{"formula": "Cs4LiSn8TeI2Cl17", "sg": "P1", "xc": "HSEsol", "computed energy gap including spin-orbit interaction [eV]": 2.67, "mass density [g/cm³]": 3.72, "energy above the convex hull of competing phases [meV/atom]": 41}
{"formula": "GaTaO4 (gallium orthotantalate)", "sg": "Pnc2", "case": "(210) surface", "xc": "r²SCAN", "surface energy σ [J/m^2]": 1.8}
{"formula": "FeNbO4", "sg": "P-421m", "xc": "r²SCAN+U, with HSE06's ε∞", "max. Gamma-point phonon frequency (incl. LO/TO splitting) [1/cm]": 829}
{"formula": "Ra5ThAu2Hg2", "sg": "P4/mmm", "xc": "GGA-PBEsol", "magnetic moment per atom [μB/atom]": 0.0}
{"formula": "(11-1) SrLa4Pb2GeBi surface", "sg": "C2/m", "xc": "r²SCAN", "surface energy σ [J/m^2]": 0.8}
{"formula": "RbBiO3", "sg": "Pn-3", "xc": "r²SCAN", "elastic shear modulus [GPa]": 35, "tensile modulus [GPa]": 88}
{"formula": "PaNiSn", "sg": "F-43m", "xc": "r²SCAN", "magnetic moment per atom [μB/atom]": 0.3}
{"formula": "NaAsSe2", "sg": "Cc", "xc": "r²SCAN+rVV10", "mass density [g/cm³]": 4.13, "energy above the convex hull of competing phases [meV/atom]": -34, "cohesive energy per atom [eV atom⁻¹]": 3.04}
{"formula": "Na2Zn11Al6", "sg": "R-3m", "xc": "GGA-PBEsol", "elastic shear modulus [GPa]": 30, "tensile modulus [GPa]": 78}
{"formula": "Ni3GaO7", "sg": "P-1", "xc": "r²SCAN", "E_form [eV atom⁻¹]": -1.2}
{"formula": "LiInSb4", "sg": "Pnma", "xc": "HSE", "computed direct band gap [eV]": 0.74}
{"formula": "B2 NiGa", "sg": "Pm-3m", "xc": "r²SCAN", "spin polarization of the current (negative for minority spin) [%]": 0.00, "lowest Drude plasma frequency in any crystal direction [eV]": 7.42, "ω_p (maximum over directions) [eV]": 7.42, "resistivity × mean free path (ρλ) [10⁻¹⁶ Ω m²]": 7.1, "(ρλ)_min (best transport axis) [10⁻¹⁶ Ω m²]": 7.1, "resistivity–mean free path product along the least favorable axis [10⁻¹⁶ Ω m²]": 7.1}
{"formula": "HfTa4As5", "sg": "I4_1md", "xc": "r²SCAN+rVV10", "magnetic moment per atom [μB/atom]": 0.0}
{"formula": "LiNd2HO3", "sg": "Immm", "xc": "r²SCAN", "maximum directional lattice thermal conductivity at 300 K from the Boltzmann transport equation with r2SCAN [W/(m·K)]": 5.83}
{"formula": "PtAl2Te4", "sg": "I4/m", "case": "temperature: 300", "xc": "r²SCAN+rVV10", "maximum directional lattice thermal conductivity at 300 K from the Boltzmann transport equation with r2SCAN [W/(m·K)]": 7.11, "isotopically pure average lattice thermal conductivity at 300 K (r2SCAN, BTE) [W/(m·K)]": 7.12, "four-phonon scattering rate of heat-carrying phonons normalized to their total rate at 300 K (Boltzmann equation, r2SCAN functional) [%]": 5.2, "MFP below which phonons contribute 50% of κ_lat at 300 K (r²SCAN, BTE) [nm]": 78.7, "aa component of the lattice thermal conductivity tensor at 300 K (BTE with r2SCAN force constants) [W/(m·K)]": 7.11, "phonon thermal conductivity along b at 300 K from r²SCAN Boltzmann transport calculations [W/(m·K)]": 7.11}
{"formula": "Mg2CdGa", "sg": "I4/mcm", "xc": "r²SCAN", "average volume per atom [A^3/atom]": 21}
{"formula": "Bi13O20", "sg": "I23", "xc": "derived from displacements and Berry phases for the dielectric response (r²SCAN)", "frequency of the softest polar mode [1/cm]": 39}
{"formula": "FeRh3Ga4", "sg": "Im-3m", "xc": "GGA-PBEsol", "elastic shear modulus [GPa]": 90, "tensile modulus [GPa]": 235}
{"formula": "Lu2GeO5", "sg": "C2/c", "xc": "DD-r²SCANH with spin-orbit coupling", "computed E_gap [eV]": 6.9}
{"formula": "Mo2MnFeB3", "sg": "Cmcm", "xc": "r²SCAN", "magnetic moment per atom [μB/atom]": 0.0}
{"formula": "HfNb3Zn", "sg": "P4mm", "xc": "r²SCAN", "E_form [eV atom⁻¹]": -0.1}
{"formula": "Ti3VMoC5", "sg": "R3m", "xc": "linear response in r²SCAN", "electron-phonon coupling parameter λ_el-ph": 0.66}
{"formula": "Li2ZnTiO4", "sg": "Pmn2_1", "case": "temperature: 300", "xc": "r²SCAN+U", "phonon thermal conductivity in the c direction at 300 K from the BTE with r2SCAN+U force constants [W/(m·K)]": 14.20, "enhancement of lattice thermal conductivity by isotopic purification at 300 K (r2SCAN+U) [%]": 4.4}
{"formula": "HfSe", "sg": "P-6m2", "xc": "r²SCAN", "spin polarization of the current (negative for minority spin) [%]": 0.00, "lowest Drude plasma frequency in any crystal direction [eV]": 0.88, "ω_p (maximum over directions) [eV]": 1.18, "resistivity × mean free path (ρλ) [10⁻¹⁶ Ω m²]": 208.4, "(ρλ)_min (best transport axis) [10⁻¹⁶ Ω m²]": 178.1, "resistivity–mean free path product along the least favorable axis [10⁻¹⁶ Ω m²]": 227.7}
{"formula": "Mn2TiO6", "sg": "P1", "xc": "PBEsol+U", "remark": "without LO-TO splitting", "highest-frequency Γ mode without LO–TO splitting [1/cm]": 782}
{"formula": "Sc3ZrC3O", "sg": "R-3m", "xc": "r²SCAN", "mass density [g/cm³]": 4.31, "energy above the convex hull of competing phases [meV/atom]": 191, "cohesive energy per atom [eV atom⁻¹]": 6.71, "DOS at E_F [per eV per atom]": 0.33}
{"formula": "Ni5SiTe2", "sg": "I4/mmm", "xc": "r²SCAN+rVV10", "energy above the convex hull of competing phases [meV/atom]": -16, "DOS at E_F [per eV per atom]": 0.50}
{"formula": "VRu", "sg": "P4/nmm", "xc": "r²SCAN", "incompressibility [GPa]": 245}
{"formula": "K2Se5 (dipotassium pentaselenide)", "sg": "P2_12_12_1", "xc": "r²SCAN+rVV10", "magnetic moment per atom [μB/atom]": 0.0}
{"formula": "LuCuO3", "sg": "Ama2", "xc": "r²SCAN+U", "average volume per atom [A^3/atom]": 12}
{"formula": "ScRu2Al", "sg": "Fm-3m", "xc": "Meep, on r²SCAN", "dense-line contrast of the mask [%]": 92.1, "two-pitch best-focus delta of the mask [nm]": 11.2}
{"formula": "Ba2RuH6", "sg": "Fm-3m", "xc": "HSE", "computed E_gap [eV]": 3.2}